F-terminated monoclinic HfO<sub>2</sub>(001) (7.6 bridging F/nm²), surface Hf atom (bonded to 4 O and 2 F, and to C of the adsorbate; 1.0 Å below the adsorbate-free surface's top heavy atom) beside intact adsorbed C2H4, θ = 0.95 nm⁻² / r2SCAN on r2SCAN+rVV10 geometries (remark: one of several forms of this termination; the surface is metastable, as it has a lower form) / ground-state q<sub>Bader</sub>(Hf) 2.63 e / Hf Bader charge (core-hole state, incl. hole charge) 2.77 e